HSE06 predicts that BeCuAgGeS4 [I-4] has a lattice constant a of 5.100 Å, a lattice constant c of 11.45 Å, a density of 4.252 g/cm³ and a mean distance to the nearest neighbour of 2.228 Å.
r2SCAN predicts that SrPtTeO6 [P312] (-4.5% biaxial strain in the (0001) plane) has a lattice constant a of 4.996 Å, a lattice constant c of 5.674 Å, a density of 6.854 g/cm³, a mean distance to the nearest neighbour of 1.992 Å, a shortest distance from O to its first shell of neighbours of 1.922 Å and a longest distance from O to its first shell of neighbours of 1.986 Å.
r2SCAN predicts that LaIr2P2 [I4/mmm] (at 6 GPa) has a lattice constant a of 3.900 Å, a lattice constant c of 11.42 Å, a density of 11.20 g/cm³, a mean distance to the nearest neighbour of 2.512 Å and a mean distance from the Ir site to its 4 nearest neighbours of 2.351 Å.
r2SCAN predicts that intermetallic Nb₂Pt [No. 140] (ε_biax = +1.6% in the (001) plane) has a lattice constant a of 6.493 Å, a lattice constant c of 5.158 Å, a density of 11.63 g/cm³, a mean distance to the nearest neighbour of 2.712 Å, a shortest distance from Nb to its first shell of neighbours of 2.778 Å and a longest distance from Nb to its first shell of neighbours of 2.822 Å.
r2SCAN predicts that Be3Hg2ZnS6 [P3m1] (-2.4% biaxial strain in the (0001) plane) has a lattice constant a of 3.603 Å, a lattice constant c of 19.25 Å, a density of 5.264 g/cm³, a mean distance to the nearest neighbour of 2.203 Å, a shortest distance from Hg to its first shell of neighbours of 2.432 Å and a longest distance from Hg to its first shell of neighbours of 2.521 Å.
r2SCAN predicts that In5AsSb4 [I-4m2] has a lattice constant a of 4.578 Å, a lattice constant c of 32.28 Å, a density of 5.578 g/cm³ and a mean distance to the nearest neighbour of 2.789 Å.
r2SCAN gives the scandium gallium phosphide Sc₂GaP [No. 63] a lattice constant a of 3.857 Å, a lattice constant b of 21.03 Å, a lattice constant c of 3.839 Å, a density of 4.065 g/cm³, a mean distance to the nearest neighbour of 2.552 Å and a shortest distance from Ga to its first shell of neighbours of 2.519 Å.
r2SCAN gives Br₆Li₂RbSb [No. 148] a lattice constant a of 6.941 Å, a lattice constant c of 24.88 Å, a density of 3.361 g/cm³ and a mean distance to the nearest neighbour of 2.810 Å.